Computed values

crystal; system; theory; remark; result
gas-phase reaction Ti(CF3)(OMe)3 → Ti(OMe)3 + CF3; -; PBE0-D3(BJ); -; entropy of reaction at 298 K and 1 bar 192 J/(mol K)
abstraction reaction Ta(CH3)3Cl2 + F → Ta(CH2)(CH3)2Cl2 + HF in the gas phase; -; ωB97X-D3(BJ); -; "ΔS_rxn at 298 K and 1 bar 31.8 J/(mol K); zero-point energy correction to the reaction enthalpy -10.1 kJ/mol"
oxidative addition step from Ru(dmbd)(CO)2 and H2S to RuH(dmbd)(SH)(CO)2 (gas phase); dmbd: 2,3-dimethylbutadiene; ωB97X-D3(BJ); "a species has a lower, rearranged form; the path may end in a higher isomer of the product"; "ΔS_rxn at 298 K and 1 bar -160.4 J/(mol K); zero-point energy correction to the reaction enthalpy 9.0 kJ/mol"
gas-phase abstraction TaH3Cp2 + Br → TaH2Cp2 + HBr; -; ωB97X-D3(BJ); -; "ΔS_rxn at 298 K and 1 bar 31.3 J/(mol K); zero-point energy correction to the reaction enthalpy -9.8 kJ/mol"
the gas-phase ligand exchange Mo(CH2CHCH2)4 + SiH2Cl2 → Mo(CH2CHCH2)3Cl + SiH2ClCH2CHCH2; -; ωB97X-D3(BJ); -; "ΔS_rxn at 298 K and 1 bar 67.0 J/(mol K); zero-point energy correction to the reaction enthalpy -10.0 kJ/mol"
the gas-phase ligand exchange Pt(MeCp)(CH3)3 + Al(CH3)2Cl → Pt(MeCp)(CH3)2Cl + Al(CH3)3; -; ωB97X-D3(BJ); -; ΔS_rxn at 298 K and 1 bar -3.2 J/(mol K)
exchange reaction NiCl2(g) + In(CH3)3(g) → Ni(CH3)Cl(g) + In(CH3)2Cl(g); -; ωB97X-D3(BJ); -; "ΔS_rxn at 298 K and 1 bar 15.2 J/(mol K); zero-point energy correction to the reaction enthalpy 0.4 kJ/mol"
gas-phase reaction Hf(N(CH3)2)3Cp + cyclo[NHSiH2NHSiH2] → Hf(NHSiH2NHSiH2(cyclo[CHCHCHCHCH]))(N(CH3)2)3; "second reactant: a molecular model of a silazane ring of two Si; surface modeled: silicon nitride"; ωB97X-D3(BJ); "the new group bends back onto the metal, which a surface may not allow; a structure keeps a stray imaginary mode"; "ΔS_rxn at 298 K and 1 bar -177.0 J/(mol K); zero-point energy correction to the reaction enthalpy 3.8 kJ/mol"
exchange reaction SnHCl3(g) + SiH4(g) → SnH2Cl2(g) + SiH3Cl(g); -; ωB97X-D3(BJ); -; "ΔS_rxn at 298 K and 1 bar 16.7 J/(mol K); zero-point energy correction to the reaction enthalpy 2.0 kJ/mol"
gas-phase oxidative addition RhCp(CO) + SiHCl3 → RhH(SiCl3)Cp(CO); -; ωB97X-D3(BJ); -; "ΔS_rxn at 298 K and 1 bar -183.9 J/(mol K); zero-point energy correction to the reaction enthalpy 7.4 kJ/mol"
the gas-phase ligand exchange AlH(CH3)2 + SiF4 → AlH(CH3)F + SiF3CH3; -; ωB97X-D3(BJ); -; "ΔS_rxn at 298 K and 1 bar 7.1 J/(mol K); zero-point energy correction to the reaction enthalpy 3.2 kJ/mol"
the gas-phase protolysis MnCp2 + HCl → MnCpCl + CpH; -; ωB97X-D3(BJ); a ground state's spin is unsure; "ΔS_rxn at 298 K and 1 bar 17.0 J/(mol K); zero-point energy correction to the reaction enthalpy 12.4 kJ/mol"
Nb(N(CH3)2)5(g) + H(g) → Nb(CH3NCH2)(N(CH3)2)4(g) + H2(g); -; ωB97X-D3(BJ); -; "ΔS_rxn at 298 K and 1 bar 48.7 J/(mol K); zero-point energy correction to the reaction enthalpy -9.7 kJ/mol"
exchange reaction SiH3N(CH3)2(g) + TiCl4(g) → SiH2ClN(CH3)2(g) + TiHCl3(g); -; ωB97X-D3(BJ); -; "ΔS_rxn at 298 K and 1 bar 10.6 J/(mol K); zero-point energy correction to the reaction enthalpy -1.3 kJ/mol"
gas-phase reaction MoH2Cp2 + Si(OCH3)(OSiH3)3 → MoH(OSi(OSiH3)3)Cp2 + CH4; "second reactant: a molecular model of a methoxy group; surface modeled: silica"; ωB97X-D3(BJ); -; "ΔS_rxn at 298 K and 1 bar -77.8 J/(mol K); zero-point energy correction to the reaction enthalpy 2.1 kJ/mol"
vapor-phase SiHCl insertion into a bond of TiBr4 producing Ti(SiHBrCl)Br3; -; ωB97X-D3(BJ); -; "ΔS_rxn at 298 K and 1 bar -149.7 J/(mol K); zero-point energy correction to the reaction enthalpy 9.6 kJ/mol"
gas-phase protolysis NbH3Cp2 + HI → NbH2Cp2I + H2; -; ωB97X-D3(BJ); -; "ΔS_rxn at 298 K and 1 bar -33.2 J/(mol K); zero-point energy correction to the reaction enthalpy -1.4 kJ/mol"
exchange reaction RuOF4(g) + Zn(C2H5)2(g) → RuO(C2H5)F3(g) + Zn(C2H5)F(g); -; ωB97X-D3(BJ); -; "ΔS_rxn at 298 K and 1 bar -0.1 J/(mol K); zero-point energy correction to the reaction enthalpy 3.1 kJ/mol"
exchange reaction Sn(C2H5)Cl(g) + Zn(C2H5)2(g) → Sn(C2H5)2(g) + Zn(C2H5)Cl(g); -; ωB97X-D3(BJ); -; "ΔS_rxn at 298 K and 1 bar -16.4 J/(mol K); zero-point energy correction to the reaction enthalpy -0.6 kJ/mol"
vapor-phase oxidative addition (OA) step Pt(CH2CHCH2)2 + HCl → PtH(CH2CHCH2)2Cl; -; ωB97X-D3(BJ); a species has a lower, rearranged form; "ΔS_rxn at 298 K and 1 bar -137.8 J/(mol K); zero-point energy correction to the reaction enthalpy 12.6 kJ/mol"
the gas-phase ligand exchange MoO(CH3)Cl3 + Al(CH3)3 → MoO(CH3)2Cl2 + Al(CH3)2Cl; -; ωB97X-D3(BJ); -; "ΔS_rxn at 298 K and 1 bar 4.0 J/(mol K); zero-point energy correction to the reaction enthalpy 5.5 kJ/mol"
the gas-phase protolysis NbI5 + H2O2 → Nb(OOH)I4 + HI; -; ωB97X-D3(BJ); -; "ΔS_rxn at 298 K and 1 bar -16.4 J/(mol K); zero-point energy correction to the reaction enthalpy -8.7 kJ/mol"
the gas-phase insertion SiH2Cl2 + GeH2 → GeH3SiHCl2; -; ωB97X-D3(BJ); -; "ΔS_rxn at 298 K and 1 bar -143.8 J/(mol K); zero-point energy correction to the reaction enthalpy 11.7 kJ/mol"
abstraction Al(CH3CH(CH3)O)(CH3)2 + Br → Al(CH3CH(CH2)O)(CH3)2 + HBr in the gas phase; -; ωB97X-D3(BJ); -; "ΔS_rxn at 298 K and 1 bar 23.9 J/(mol K); zero-point energy correction to the reaction enthalpy -22.9 kJ/mol"
gas-phase reaction TiF(OMe)3 → Ti(OMe)3 + F; -; PBE0-D3(BJ); -; entropy of reaction at 298 K and 1 bar 155 J/(mol K)
silyl-transfer reaction HfCl4 + Si2Cl6 → Hf(SiCl3)Cl3 + SiCl4 in the gas phase; -; ωB97X-D3(BJ); an atom bridges the metal and another atom in the product; "ΔS_rxn at 298 K and 1 bar 11.1 J/(mol K); zero-point energy correction to the reaction enthalpy -0.5 kJ/mol"
homogeneous gas-phase protolytic reaction between Al(C2H5)F2 and HF producing AlF3 and C2H6; -; ωB97X-D3(BJ); -; "ΔS_rxn at 298 K and 1 bar -12.0 J/(mol K); zero-point energy correction to the reaction enthalpy 8.3 kJ/mol"
gas-phase abstraction Ru(C6H6)(chd) + O → Ru(cyclo[CH2CHCHCHCHCH])(C6H6) + OH; chd: 1,3-cyclohexadiene; ωB97X-D3(BJ); -; "ΔS_rxn at 298 K and 1 bar 29.1 J/(mol K); zero-point energy correction to the reaction enthalpy -14.3 kJ/mol"
vapor-phase oxidative addition (OA) step CoCl2 + H2O → CoH(OH)Cl2; -; ωB97X-D3(BJ); a species has a lower, rearranged form; "ΔS_rxn at 298 K and 1 bar -124.0 J/(mol K); zero-point energy correction to the reaction enthalpy -0.4 kJ/mol"
the gas-phase reaction MoCl5 + SiH3OH → Mo(OSiH3)Cl4 + HCl; "second reactant: a molecular model of a lone silanol, in its smallest model; surface modeled: silica"; ωB97X-D3(BJ); -; "ΔS_rxn at 298 K and 1 bar -19.9 J/(mol K); zero-point energy correction to the reaction enthalpy -7.8 kJ/mol"
addition WOCl4(g) + H2S(g) → W(OH)(SH)Cl4(g); -; ωB97X-D3(BJ); -; "ΔS_rxn at 298 K and 1 bar -143.6 J/(mol K); zero-point energy correction to the reaction enthalpy 14.3 kJ/mol"
the gas-phase abstraction MoOCl3 + SiCl3 → MoOCl2 + SiCl4; -; ωB97X-D3(BJ); -; "ΔS_rxn at 298 K and 1 bar -26.5 J/(mol K); zero-point energy correction to the reaction enthalpy 1.8 kJ/mol"